DFT results

hybrid DFT (HSE06) predicts that ordered YAgZr0.5Ti0.5S4 (C2/m, #12) has a median optical excitation energy of 5.301 eV and a formation energy referenced to the Imma phases of YAgZrS4 and YAgTiS4 of 3.740 meV/atom.
revTPSS predicts that Se4SnZn2 (P-42m, #111) has a median optical excitation energy of 4.598 eV.
evGW0@r²SCAN gives Mo2O8Zr (C2/m, #12) a median optical excitation energy of 8.643 eV.
r²SCAN0 gives C3Ga4 (C2/m, #12) a median optical excitation energy of 6.748 eV.
hybrid DFT (HSE06) predicts that ordered Ba2Zn0.5Cd0.5AsSb (Cm, #8) has a median optical excitation energy of 3.353 eV.
revM06 gives AlBr4Cu (C2, #5) a median optical excitation energy of 11.60 eV.
DD-r²SCANH predicts that HfO3Sr (P4/mbm, #127) has a median optical excitation energy of 11.61 eV.
DFT-PBEsol predicts that CdCu2GeS2Se2 (Fmm2, #42) has a median optical excitation energy of 2.812 eV and a formation energy referenced to the I-42m phases of Cu2CdGeSe4 and Cu2CdGeS4 of 6.470 meV/atom.
DFT (r2SCAN) predicts that HfZr3O8 (I-42m) has a median optical excitation energy of 8.852 eV.
mTASK predicts that Na6O9S2 (I4/mmm, #139) has a median optical excitation energy of 16.27 eV.
DFT-PBEsol predicts that Sc2VAsO8 (I-4m2) has a median optical excitation energy of 6.983 eV.
revPBE0 gives RbCsAu4As2 (F222) a median optical excitation energy of 3.735 eV.
DFT (r2SCAN) predicts that kesterite Cu2GeTe4Zn has a median optical excitation energy of 2.208 eV.
M05-2X predicts that cubic O2Sn (Pa-3, #205) has a median optical excitation energy of 14.80 eV.
hybrid DFT (HSE06) gives Pb3Se2SnTe2 (Imm2, #44) a median optical excitation energy of 2.431 eV.
DFT-PBEsol gives RhAsS (P213) a median optical excitation energy of 3.154 eV.
DFT (r2SCAN) gives MoO8WZr (Cc, #9) a median optical excitation energy of 7.251 eV and a formation energy referenced to the C2/c phases of ZrMo2O8 and ZrW2O8 of 1.184 meV/atom.
DD-r²SCANH predicts that Cr2In3O12Sc (Amm2, #38) has a median optical excitation energy of 7.370 eV.
HSE03 gives Mg4Se3SnTe2 (Cm, #8) a median optical excitation energy of 4.262 eV.
DFT-PBEsol predicts that B2Ba2N6Pb3Sr (I4mm, #107) has a median optical excitation energy of 3.448 eV.
mTASK gives I2PSbZn2 (Pm, #6) a median optical excitation energy of 5.926 eV.
revPBE0 predicts that Cu4TiTe4 (I-42m) has a median optical excitation energy of 4.330 eV.
DFT (r2SCAN) predicts that wurtzite-stannite Cu2GeS4Zn (Pmn2_1, #31) has a median optical excitation energy of 5.365 eV.
hybrid DFT (HSE06) predicts that Yb6O6SeS2 (P-31m) has a median optical excitation energy of 8.935 eV and a formation energy referenced to the P-3m1 phases of Yb2O2Se and Yb2O2S of 5.013 meV/atom.
DFT-PBEsol gives cubic BN a median optical excitation energy of 12.12 eV.
evGW@r²SCAN gives BeGeP2 (Fdd2, #43) a median optical excitation energy of 5.387 eV.
SCAN+rVV10 gives Mg2Pb3Se3Te2 (Imm2, #44) a median optical excitation energy of 2.781 eV.
rMS-RPBEl gives ClInO4Sb2 (P4/mmm, #123) a median optical excitation energy of 6.079 eV.
SCAN gives O6TeW (R-3, #148) a median optical excitation energy of 5.559 eV.
M05 gives AgH4K3 (Imm2, #44) a median optical excitation energy of 6.960 eV.
DFT-PBEsol gives Mg2AgGaS4 (Fmm2) a median optical excitation energy of 6.210 eV.
DFT (r2SCAN) gives Zr2Mo3WO16 (P1) a median optical excitation energy of 7.089 eV and a formation energy referenced to the C2/c phases of ZrMo2O8 and ZrW2O8 of 0.697 meV/atom.